Computed values

Crystal  Space group  Case  Method  Result
hexagonal ScRe3B4  #176  ISPIN = 1  r2SCAN  density 12.60 g/cc; energy of cohesion 6.89 eV per atom; D(E_F) 0.232 per eV per atom
tetragonal CsNa2NbSe4  #121  -  PBE  magnetic moment per atom 0.00 Bohr magnetons per atom